Computed values

Task: estimate the HSE06 result for a neutral Si interstitial in Sn2Si9C [P3m1] (36-atom cell).
Answer: electronic density of states near the Fermi level (within about 0.4 eV) 0.077 states/eV per atom

Task: estimate the r2SCAN+SOC result for beta1-Ni₃Si.
Answer: electronic density of states near the Fermi level (within about 0.4 eV) 0.599 states/eV per atom

Task: estimate the HSE06 result for a neutral H interstitial defect in ZrTa₂Ir₉ [P4/mmm, No. 123] (calculated in a cell of 24 atoms).
Answer: electronic density of states near the Fermi level (within about 0.4 eV) 0.248 states/eV per atom

Q: What does LAK give for Ta4TiPt3 [Cmmm]?
A: The electronic density of states near the Fermi level (within about 0.4 eV) is 0.665 states/eV per atom.

Task: estimate the PBEsol result for Ti₂Ta₃Si₄ [P2₁/c, No. 14].
Answer: electronic density of states near the Fermi level (within about 0.4 eV) 0.437 states/eV per atom

Q: What does r2SCAN+rVV10 give for Sb at the Ti position (3-fold site) in Ti₃AlC₂ MAX phase (1 out of 24)?
A: The electronic density of states near the Fermi level (within about 0.4 eV) is 0.314 states/eV per atom.

Q: What does optB88-vdW give for In at the Sn position (4-fold site) in La₂Cu₄AlSn₃ [C222, No. 21] (1 out of 9)?
A: The electronic density of states near the Fermi level (within about 0.4 eV) is 0.416 states/eV per atom.

Task: estimate the r2SCAN+SOC result for Zr₂TiAl₃ [P6₃/mmc, No. 194].
Answer: electronic density of states near the Fermi level (within about 0.4 eV) 0.860 states/eV per atom

Q: What does r2SCAN+rVV10 give for La6Pd12PtZn4 [Im-3m] (far pair)?
A: The electronic density of states near the Fermi level (within about 0.4 eV) is 0.383 states/eV per atom.

Q: What does PBEsol give for Ti at the Y position in LaYRu₂Si₂ [P4mm, No. 99] (1 out of 4)?
A: The electronic density of states near the Fermi level (within about 0.4 eV) is 0.642 states/eV per atom.

Task: estimate the r2SCAN+rVV10 result for a neutral In-on-Ni antisite (next to 4 In and 8 Ni) in Ni6InGa [P4/mmm] (32-atom cell).
Answer: electronic density of states near the Fermi level (within about 0.4 eV) 0.639 states/eV per atom, near-EF spin polarization -41.19 %, M_tot per cell 5.039 μ_B and largest local magnetic moment (spin contribution) 0.443 μ_B

Q: What does HSE06 give for Sc₂Pd₃Al [P3̄m1, No. 164]?
A: The electronic density of states near the Fermi level (within about 0.4 eV) is 0.431 states/eV per atom.

Task: estimate the r2SCAN+SOC result for a neutral Au vacancy (next to 3 Au, 3 Ga, 3 In and 1 Sn) in Au3InGaSn [P21/m] (24-atom cell).
Answer: electronic density of states near the Fermi level (within about 0.4 eV) 0.337 states/eV per atom

Q: What does optPBE-vdW give for HfTaAl₄ [F4̄3m, No. 216]?
A: The electronic density of states near the Fermi level (within about 0.4 eV) is 0.469 states/eV per atom.

Q: What does LDA give for a neutral Pt monovacancy (next to 2 Ag, 8 Pt and 2 Zr) in ZrPt₆Ag [P4/mmm, No. 123] (calculated in a cell of 32 atoms)?
A: The electronic density of states near the Fermi level (within about 0.4 eV) is 0.774 states/eV per atom.

Task: estimate the HSEsol result for Ag7AuCuSn2 [Cm].
Answer: electronic density of states near the Fermi level (within about 0.4 eV) 0.239 states/eV per atom

Q: What does r2SCAN+rVV10 give for Zr at the Co position in L12 TaCo₃ (1 out of 24)?
A: The electronic density of states near the Fermi level (within about 0.4 eV) is 0.807 states/eV per atom.

Task: estimate the TM result for Fe₅Co₄Ni [P4/m, No. 83].
Answer: electronic density of states near the Fermi level (within about 0.4 eV) 0.816 states/eV per atom, near-EF spin polarization -63.38 % and largest local magnetic moment (spin contribution) 2.766 μ_B

Q: What does HSE06 give for Mo at the W position (site 4 of 4) in NbW₇ [P4/mmm, No. 123] (1 out of 28)?
A: The electronic density of states near the Fermi level (within about 0.4 eV) is 0.307 states/eV per atom.

Task: estimate the OFR2 result for Sr₃Ag₉In₂ [C2/m, No. 12].
Answer: electronic density of states near the Fermi level (within about 0.4 eV) 0.423 states/eV per atom

Q: What does optB88-vdW give for a neutral Ge monovacancy in Y₈PtGe₃Te₄ [R3̄m, No. 166] (calculated in a cell of 32 atoms)?
A: The electronic density of states near the Fermi level (within about 0.4 eV) is 0.524 states/eV per atom.

Q: What does LDA give for Bi at the W position in orthorhombic WP₂ (1 out of 12)?
A: The electronic density of states near the Fermi level (within about 0.4 eV) is 0.251 states/eV per atom.

Task: estimate the r2SCAN result for Zn substituting for Cu in Cu2CdSnSe2Te2 [Fmm2] (1 in 8).
Answer: electronic density of states near the Fermi level (within about 0.4 eV) 0.211 states/eV per atom

Task: estimate the SCAN result for neutral interstitial Y in YMn₄Si₂ [Cmmm, No. 65] (calculated in a cell of 28 atoms).
Answer: electronic density of states near the Fermi level (within about 0.4 eV) 0.612 states/eV per atom

Task: estimate the PBEsol result for Ag₂Cu₃AuI₈ [C2, No. 5].
Answer: electronic density of states near the Fermi level (within about 0.4 eV) 0.675 states/eV per atom and enthalpy of mixing ΔH_mix from the I4̄ end members AgCu₂I₄ and AgAu₂I₄ 1.587 meV atom⁻¹

Task: estimate the r2SCAN-L result for a neutral Ir vacancy in MoIrSi [Pnma] (24-atom cell).
Answer: electronic density of states near the Fermi level (within about 0.4 eV) 0.706 states/eV per atom

Task: estimate the PBEsol result for Cd at the Ga position (4-fold site) in Sc₃RuCoGa₄ [P3, No. 143] (1 out of 12).
Answer: electronic density of states near the Fermi level (within about 0.4 eV) 0.578 states/eV per atom

Task: estimate the r2SCAN+D3(BJ)-ATM result for Si substituting for Ge (5-fold site) in Ca2Ir4ZnGe3 [C222] (1 in 9).
Answer: electronic density of states near the Fermi level (within about 0.4 eV) 0.349 states/eV per atom

Task: estimate the r2SCAN result for CaPd₄Bi₂ [P4₂/mnm, No. 136].
Answer: electronic density of states near the Fermi level (within about 0.4 eV) 0.506 states/eV per atom

Q: What does r2SCAN+SOC give for As at the Sn position in GeSi₃C₃Sn [Pm, No. 6] (1 out of 4)?
A: The electronic density of states near the Fermi level (within about 0.4 eV) is 0.061 states/eV per atom.

Q: What does HSEsol give for neutral Sn on the Cu site in CuInSn₂ [P4/mmm, No. 123] (calculated in a cell of 32 atoms)?
A: The electronic density of states near the Fermi level (within about 0.4 eV) is 0.392 states/eV per atom.

Task: estimate the HSE06 result for a neutral Cr vacancy in Ta5Cr [Cmmm] (24-atom cell).
Answer: electronic density of states near the Fermi level (within about 0.4 eV) 0.886 states/eV per atom